DFT results

- Nb5SrSe8 in C2/m: G0W0@r2SCAN reduction in band dispersion at E_F by G₀W₀ corrections to r²SCAN -2 %, G0W0 occupied bandwidth (r2SCAN starting point) 7.06 eV, quasiparticle residue Z_F at the Fermi surface in G₀W₀ starting from r2SCAN 0.671
- Bi5O2S5 in C2/m: G0W0@r2SCAN reduction in band dispersion at E_F by G₀W₀ corrections to r²SCAN -6 %, G0W0 occupied bandwidth (r2SCAN starting point) 0.76 eV, quasiparticle residue Z_F at the Fermi surface in G₀W₀ starting from r2SCAN 0.709
- InS in Fm-3m: G0W0@r2SCAN reduction in band dispersion at E_F by G₀W₀ corrections to r²SCAN -1 %, G0W0 occupied bandwidth (r2SCAN starting point) 7.82 eV, quasiparticle residue Z_F at the Fermi surface in G₀W₀ starting from r2SCAN 0.716
- Sn5SbTe4 in R-3m: G0W0@r2SCAN reduction in band dispersion at E_F by G₀W₀ corrections to r²SCAN -1 %, G0W0 occupied bandwidth (r2SCAN starting point) 8.14 eV, quasiparticle residue Z_F at the Fermi surface in G₀W₀ starting from r2SCAN 0.736
- SnAsTe3 in R3m: G0W0@r2SCAN reduction in band dispersion at E_F by G₀W₀ corrections to r²SCAN 0.00 %, G0W0 occupied bandwidth (r2SCAN starting point) 7.65 eV, quasiparticle residue Z_F at the Fermi surface in G₀W₀ starting from r2SCAN 0.724
- Nb4Sr3Li2O13 in I4/mmm: G0W0@r2SCAN reduction in band dispersion at E_F by G₀W₀ corrections to r²SCAN 2 %, G0W0 occupied bandwidth (r2SCAN starting point) 0.97 eV, quasiparticle residue Z_F at the Fermi surface in G₀W₀ starting from r2SCAN 0.616
- Nb4Sr3KO12 in Im-3m: G0W0@r2SCAN reduction in band dispersion at E_F by G₀W₀ corrections to r²SCAN 7 %, G0W0 occupied bandwidth (r2SCAN starting point) 0.90 eV, quasiparticle residue Z_F at the Fermi surface in G₀W₀ starting from r2SCAN 0.627
- Hf3NaS6 in P-3m1: G0W0@r2SCAN reduction in band dispersion at E_F by G₀W₀ corrections to r²SCAN -10 %, G0W0 occupied bandwidth (r2SCAN starting point) 0.48 eV, quasiparticle residue Z_F at the Fermi surface in G₀W₀ starting from r2SCAN 0.652
- Sn3Ca5H in I4/mcm: G0W0@r2SCAN reduction in band dispersion at E_F by G₀W₀ corrections to r²SCAN -10 %, G0W0 occupied bandwidth (r2SCAN starting point) 3.13 eV, quasiparticle residue Z_F at the Fermi surface in G₀W₀ starting from r2SCAN 0.655
- Rb2Sb3Te6 in C2/m: G0W0@r2SCAN reduction in band dispersion at E_F by G₀W₀ corrections to r²SCAN -1 %, G0W0 occupied bandwidth (r2SCAN starting point) 4.73 eV, quasiparticle residue Z_F at the Fermi surface in G₀W₀ starting from r2SCAN 0.652
- NaPb4S5 in I4/m: G0W0@r2SCAN reduction in band dispersion at E_F by G₀W₀ corrections to r²SCAN -2 %, G0W0 occupied bandwidth (r2SCAN starting point) 4.85 eV, quasiparticle residue Z_F at the Fermi surface in G₀W₀ starting from r2SCAN 0.676
- CsBa2Bi2O7 in I4/mmm: G0W0@r2SCAN reduction in band dispersion at E_F by G₀W₀ corrections to r²SCAN -11 %, G0W0 occupied bandwidth (r2SCAN starting point) 6.18 eV, quasiparticle residue Z_F at the Fermi surface in G₀W₀ starting from r2SCAN 0.619
- Ta4BTe8 in Pbam: G0W0@r2SCAN reduction in band dispersion at E_F by G₀W₀ corrections to r²SCAN -5 %, G0W0 occupied bandwidth (r2SCAN starting point) 6.38 eV, quasiparticle residue Z_F at the Fermi surface in G₀W₀ starting from r2SCAN 0.698
- Nb9TiBa4O18 in P4/mmm: G0W0@r2SCAN reduction in band dispersion at E_F by G₀W₀ corrections to r²SCAN 0.00 %, G0W0 occupied bandwidth (r2SCAN starting point) 9.03 eV, quasiparticle residue Z_F at the Fermi surface in G₀W₀ starting from r2SCAN 0.653
- Sn2InTe3 in P-3m1: G0W0@r2SCAN reduction in band dispersion at E_F by G₀W₀ corrections to r²SCAN -2 %, G0W0 occupied bandwidth (r2SCAN starting point) 8.04 eV, quasiparticle residue Z_F at the Fermi surface in G₀W₀ starting from r2SCAN 0.752
- AlB2-type HfB2: G0W0@r2SCAN reduction in band dispersion at E_F by G₀W₀ corrections to r²SCAN -1 %, G0W0 occupied bandwidth (r2SCAN starting point) 14.41 eV, quasiparticle residue Z_F at the Fermi surface in G₀W₀ starting from r2SCAN 0.783
- RbBa2Bi2O7 in I4/mmm: G0W0@r2SCAN reduction in band dispersion at E_F by G₀W₀ corrections to r²SCAN -11 %, G0W0 occupied bandwidth (r2SCAN starting point) 6.42 eV, quasiparticle residue Z_F at the Fermi surface in G₀W₀ starting from r2SCAN 0.631
- Chevrel-phase Mo6NaSe8: G0W0@r2SCAN reduction in band dispersion at E_F by G₀W₀ corrections to r²SCAN 1 %, G0W0 occupied bandwidth (r2SCAN starting point) 5.69 eV, quasiparticle residue Z_F at the Fermi surface in G₀W₀ starting from r2SCAN 0.655
- Hf2PbC in P63/mmc: G0W0@r2SCAN reduction in band dispersion at E_F by G₀W₀ corrections to r²SCAN -1 %, G0W0 occupied bandwidth (r2SCAN starting point) 6.95 eV, quasiparticle residue Z_F at the Fermi surface in G₀W₀ starting from r2SCAN 0.751
- In3Se2S2 in C2/m: G0W0@r2SCAN reduction in band dispersion at E_F by G₀W₀ corrections to r²SCAN -4 %, G0W0 occupied bandwidth (r2SCAN starting point) 7.69 eV, quasiparticle residue Z_F at the Fermi surface in G₀W₀ starting from r2SCAN 0.701
- Sn4SbTe7 in P-3m1: G0W0@r2SCAN reduction in band dispersion at E_F by G₀W₀ corrections to r²SCAN -1 %, G0W0 occupied bandwidth (r2SCAN starting point) 7.94 eV, quasiparticle residue Z_F at the Fermi surface in G₀W₀ starting from r2SCAN 0.727
- Hg2SeS in I-42d: G0W0@r2SCAN reduction in band dispersion at E_F by G₀W₀ corrections to r²SCAN -20 %, G0W0 occupied bandwidth (r2SCAN starting point) 7.71 eV, quasiparticle residue Z_F at the Fermi surface in G₀W₀ starting from r2SCAN 0.724
- Nb2LaRb2O7 in Cmcm: G0W0@r2SCAN reduction in band dispersion at E_F by G₀W₀ corrections to r²SCAN -23 %, G0W0 occupied bandwidth (r2SCAN starting point) 1.54 eV, quasiparticle residue Z_F at the Fermi surface in G₀W₀ starting from r2SCAN 0.573
- BiPb2Ba3O9 in P-1: G0W0@r2SCAN reduction in band dispersion at E_F by G₀W₀ corrections to r²SCAN -11 %, G0W0 occupied bandwidth (r2SCAN starting point) 9.98 eV, quasiparticle residue Z_F at the Fermi surface in G₀W₀ starting from r2SCAN 0.659
- Ti2Zr in P6/mmm: G0W0@r2SCAN reduction in band dispersion at E_F by G₀W₀ corrections to r²SCAN 9 %, G0W0 occupied bandwidth (r2SCAN starting point) 6.19 eV, quasiparticle residue Z_F at the Fermi surface in G₀W₀ starting from r2SCAN 0.65
- Bi2BaKO6 in I-42m: G0W0@r2SCAN reduction in band dispersion at E_F by G₀W₀ corrections to r²SCAN -11 %, G0W0 occupied bandwidth (r2SCAN starting point) 14.54 eV, quasiparticle residue Z_F at the Fermi surface in G₀W₀ starting from r2SCAN 0.668
- TiTeS in P3m1: G0W0@r2SCAN reduction in band dispersion at E_F by G₀W₀ corrections to r²SCAN -6 %, G0W0 occupied bandwidth (r2SCAN starting point) 5.99 eV, quasiparticle residue Z_F at the Fermi surface in G₀W₀ starting from r2SCAN 0.64
- Ta4GaSe8 in F-43m: G0W0@r2SCAN reduction in band dispersion at E_F by G₀W₀ corrections to r²SCAN -5 %, G0W0 occupied bandwidth (r2SCAN starting point) 0.26 eV, quasiparticle residue Z_F at the Fermi surface in G₀W₀ starting from r2SCAN 0.614
- Bi4Ba3Li4 in Immm: G0W0@r2SCAN reduction in band dispersion at E_F by G₀W₀ corrections to r²SCAN -12 %, G0W0 occupied bandwidth (r2SCAN starting point) 3.52 eV, quasiparticle residue Z_F at the Fermi surface in G₀W₀ starting from r2SCAN 0.683
- BaTi4Se8 in R-3m: G0W0@r2SCAN reduction in band dispersion at E_F by G₀W₀ corrections to r²SCAN -4 %, G0W0 occupied bandwidth (r2SCAN starting point) 6.23 eV, quasiparticle residue Z_F at the Fermi surface in G₀W₀ starting from r2SCAN 0.564
- Nb5Ba2O9 in P4/mmm: G0W0@r2SCAN reduction in band dispersion at E_F by G₀W₀ corrections to r²SCAN -2 %, G0W0 occupied bandwidth (r2SCAN starting point) 9.07 eV, quasiparticle residue Z_F at the Fermi surface in G₀W₀ starting from r2SCAN 0.653
- TaMoTe4 in Pmn21: G0W0@r2SCAN reduction in band dispersion at E_F by G₀W₀ corrections to r²SCAN 0.00 %, G0W0 occupied bandwidth (r2SCAN starting point) 6.05 eV, quasiparticle residue Z_F at the Fermi surface in G₀W₀ starting from r2SCAN 0.678